Sr replacing Hf in m-HfO2 (net spin 1 μB at charge -1 and 0 μB at charge -2) was studied in r²SCAN (remark: one charge is never the lowest (negative U); the host also self-traps holes; such energies were too low in their lab check), where its vertical photoionization energy (hole release from charge -1) equals 1.85 eV.